DFT results

- tetragonal In2CS in I-42d, #122, ε = +4.5% along [110], all other strain components zero: GLLB-SC effective mass of electrons 0.08 m0
- VNi2Te6 in C2/m, at 6 GPa: r²SCAN+D3(BJ) DOS within ~0.2 eV of E_F 0.439 states/eV per atom, spin polarization around the Fermi energy 23.63 %, maximum site-projected spin moment 1.894 μ_B
- tetragonal Ru5CoNi2 in I4/mmm, #139, at p = 16 GPa: r²SCAN lattice parameter a 5.147 Å, lattice parameter c 7.221 Å, crystal density 11.84 g/cm^3, average nearest-neighbor distance ⟨d_NN⟩ 2.563 Å, shortest Ni–neighbor distance in the first coordination shell 2.563 Å, first-shell Ni bond distance (max.) 2.573 Å
- tetragonal ordered Zn0.5Cd0.5Te in P-4m2, #115, under uniaxial strain of +3% in the [110] direction: rSCAN calculated energy gap 1.24 eV
- MgGeF6 in P-31c: r²SCAN (remark: doubtful) hole effective mass m_h* harmonically averaged over directions 7.313 m0
- cubic LaNiO3 in Pm-3m, #221: MN15-L DOS within ~0.2 eV of E_F 0.225 states/eV per atom
- tetragonal BaPdSiGe2 in I4mm, #107: LDA (remark: doubtful: it includes the strain energy of another functional's geometry) formation energy per atom -0.61 eV atom⁻¹
- BaZnAlGa2 in Imm2: HSE12s calculated energy gap 0.00 eV